First-principles data

Q: What does DD-PBE0 give for palmierite-type barium orthovanadate?
A: The calculated max. energy gap near E<sub>F</sub> is 6.133 eV and the calculated ε(lowest unoccupied) − ε(highest occupied) is 6.133 eV.
When Ba3V2O8 (R-3m) is measured, the optical gap is 4.0 eV (rhombohedral, fundamental absorption boundary, optical absorption).

Task: estimate the hybrid DFT (HSE06) result for Sb substituting for Te in Hg3STe2 [C2] (1 in 8).
Answer: calculated max. energy gap near E<sub>F</sub> 0.938 eV and calculated ε(lowest unoccupied) − ε(highest occupied) 0.000 eV

Task: estimate the TPSSh result for a N<sub>O</sub> center (next to 1 Lu and 2 Ta) in lutetium orthotantalate [C2/m] (1 out of 24) (remark: doubtful).
Answer: calculated max. energy gap near E<sub>F</sub> 2.285 eV

Q: What does DFT (r2SCAN) give for a neutral P<sub>Ag</sub> center in RbKAgP [Amm2] (32-atom supercell)?
A: The calculated max. energy gap near E<sub>F</sub> is 0.879 eV and the calculated ε(lowest unoccupied) − ε(highest occupied) is 0.879 eV.

Q: What does DFT (r2SCAN) give for O substituting for N (site 2 of 2) in Ga3N2P [P31m] (1 in 12)?
A: The calculated max. energy gap near E<sub>F</sub> is 0.597 eV and the calculated ε(lowest unoccupied) − ε(highest occupied) is 0.000 eV.

Task: estimate the hybrid DFT (HSE06) result for a neutral Va<sub>Gd</sub> center (site 2 of 2) in Gd<sub>2</sub>ZnO<sub>4</sub> [C2/m] (28-atom supercell) (remark: doubtful: the result may owe much to the strain of another method's geometry).
Answer: calculated max. energy gap near E<sub>F</sub> 3.331 eV and calculated ε(lowest unoccupied) − ε(highest occupied) 0.338 eV

Q: What does hybrid DFT (HSE06) give for a Se<sub>Zn</sub> center in ilmenite-type zinc metasilicate [R-3] (1 out of 8)?
A: The calculated max. energy gap near E<sub>F</sub> is 3.622 eV and the calculated ε(lowest unoccupied) − ε(highest occupied) is 3.622 eV.

Task: estimate the HISS result for a neutral N<sub>i</sub> center in ordered In<sub>0.375</sub>Ga<sub>0.625</sub>N [Pm] (32-atom supercell).
Answer: calculated max. energy gap near E<sub>F</sub> 2.081 eV, calculated ε(lowest unoccupied) − ε(highest occupied) 2.081 eV, total magnetic moment per cell 1 μB and largest local spin magnetic moment μ<sub>spin</sub> 0.268 μB

Task: estimate the evGW0@r2SCAN result for GaSF [Pnnm].
Answer: calculated max. energy gap near E<sub>F</sub> 5.554 eV and calculated ε(lowest unoccupied) − ε(highest occupied) 5.554 eV

Task: estimate the hybrid DFT (HSE06) result for Bi substituting for S (site 1 of 2) in InPS2Se2 [P1] (1 in 12).
Answer: calculated max. energy gap near E<sub>F</sub> 1.372 eV, calculated ε(lowest unoccupied) − ε(highest occupied) 1.372 eV, total magnetic moment per cell 1 μB and largest local spin magnetic moment μ<sub>spin</sub> 0.324 μB

Q: What does r2SCANh give for FrK2NbO4 [I-42m]?
A: The calculated max. energy gap near E<sub>F</sub> is 5.021 eV and the calculated ε(lowest unoccupied) − ε(highest occupied) is 5.021 eV.

Task: estimate the hybrid DFT (HSE06) result for a neutral Ga<sub>i</sub> center in Ga<sub>4</sub>Al<sub>2</sub>NP<sub>5</sub> [P3m1] (36-atom supercell).
Answer: calculated max. energy gap near E<sub>F</sub> 0.863 eV and calculated ε(lowest unoccupied) − ε(highest occupied) 0.000 eV

Q: What does DFT (r2SCAN) give for a neutral Va<sub>Rb</sub> center (4-fold site) in Rb<sub>4</sub>IrO<sub>4</sub> [C2/m] (36-atom supercell)?
A: The calculated max. energy gap near E<sub>F</sub> is 0.822 eV and the calculated ε(lowest unoccupied) − ε(highest occupied) is 0.000 eV.

Q: What does DFT (r2SCAN) give for a Sc<sub>Zr</sub> center (site 1 of 2) in ordered Zr<sub>0.75</sub>Ti<sub>0.25</sub>O<sub>2</sub> [Cmmm] (1 out of 6)?
A: The calculated max. energy gap near E<sub>F</sub> is 3.117 eV and the calculated ε(lowest unoccupied) − ε(highest occupied) is 0.000 eV.

Q: What does TASK give for a Br<sub>O</sub> center (4-fold site) in γ-Ba<sub>4</sub>Ta<sub>2</sub>O<sub>9</sub> [P6<sub>3</sub>/m] (1 out of 18)?
A: The calculated max. energy gap near E<sub>F</sub> is 3.376 eV and the calculated ε(lowest unoccupied) − ε(highest occupied) is 1.721 eV.

Task: estimate the hybrid DFT (HSE06) result for a S<sub>N</sub> center (site 7 of 8) in YScN<sub>2</sub> [Pmm2] (1 out of 16).
Answer: calculated max. energy gap near E<sub>F</sub> 0.782 eV and calculated ε(lowest unoccupied) − ε(highest occupied) 0.000 eV